Calculated properties

Q: What does r2SCAN give for Cd3Hg2S2Te3(0 1 0) surface [Cm] (film thickness 4.4 Å)?
A: The electron affinity χ is 3.67 eV.

Q: What does HSE12 give for In2SnMoO8(0 1 0) surface [Cmmm] (film thickness 10.4 Å)?
A: The electron affinity χ is 5.60 eV.

Q: What does MS1 give for TlTaF6(11-20) surface [R-3m] (film thickness 3.9 Å)?
A: The electron affinity χ is 3.25 eV.

Q: What does PBEsol give for SrH4N2(0 0 1) surface [I4_1/amd] (film thickness 10.9 Å)?
A: The electron affinity χ is 1.81 eV.

Q: What does PBEsol give for the (110) surface of Na2LiRhH6 [Fm-3m] (10.2 Å film)?
A: The electron affinity χ is 2.69 eV.

Task: estimate the TPSS result for a sheet of PoSbBr [P3m1] (1 layer) (remark: doubtful).
Answer: electron affinity χ 5.13 eV

Task: estimate the r2SCAN result for Pb3SnSe4(0 1 0) surface [C2/m] (film thickness 10.7 Å).
Answer: electron affinity χ 4.32 eV

Task: estimate the HSE06 result for PbCd2SeTe2(0 1 0) surface [Cm] (film thickness 11.3 Å).
Answer: electron affinity χ 3.34 eV

Q: What does TASK give for KCuSe(11-20) surface [P6_3/mmc] (film thickness 8.2 Å)?
A: The electron affinity χ is 0.97 eV.

Task: estimate the TASK result for K2NaNbSe4(1 0 0) surface [I-42m] (film thickness 15.9 Å) (remark: doubtful: the cells may differ in a second way, such as a distortion that only some of them made, so their differences needn't come from the stated change).
Answer: electron affinity χ 3.49 eV

Q: What does PBEsol give for a (110) film of SrCaMgP2 (about 8 Å thick (on the ordered crystal's own axes))?
A: The electron affinity χ is 2.16 eV.

Q: What does HSE06 give for the (110) surface of Hg2SeTe [Pmn21] (12.0 Å film)?
A: The electron affinity χ is 4.05 eV.

Q: What does PBEsol give for Hg3Zn2Se2Te3(0 1 0) surface [Cm] (film thickness 4.3 Å)?
A: The electron affinity χ is 3.66 eV.

Q: What does WC give for an ultrathin sheet of Au2BrI (remark: doubtful)?
A: The electron affinity χ is 2.59 eV.

Task: estimate the PBEsol+D3(BJ) result for Sr5Se4Te(1 0 0) surface [I4/m] (film thickness 5.0 Å).
Answer: electron affinity χ 1.57 eV

Task: estimate the HSE06 result for Ag4SiSe4(0 1 0) surface [Cm] (film thickness 17.6 Å).
Answer: electron affinity χ 5.24 eV